HCOOH/Rh(211) (methylcyclopentadienyl precoverage 1.7 nm⁻²), lateral cell area: 1.78 nm² | rev-vdW-DF2 (remark: the layer has a lower arrangement that the search missed) | d(O_ads–Rh_surf), shortest 2.15 Å | d$_{max}$(O-C) within the adsorbate 1.31 Å | C–H bond distance in the adsorbate 1.10 Å | O–H bond distance in the adsorbate 1.03 Å